## CaY2Au2AgIn3 (space group Cm)
r2SCAN meta-GGA results
volume: 23.1 Å³ per atom

## BeZnPb2As4 (space group I-42m)
MACE-MPA-0 (machine-learned potential) results
volume: 25.5 Å³ per atom

## Zr2AlB (space group R-3m)
HSE06 hybrid DFT results
remark: doubtful: it includes the strain energy of another functional's geometry
energy of formation: -0.45 eV per atom

## RbKZnS (space group F-43m)
AM05+U results
elastic constant C44: 9.19 GPa
Poisson's ratio (Hill average): 0.286
longitudinal speed of sound in a polycrystal: 3.015 km/s
transverse speed of sound in a polycrystal: 1.649 km/s
elastic Debye temperature: 175.6 K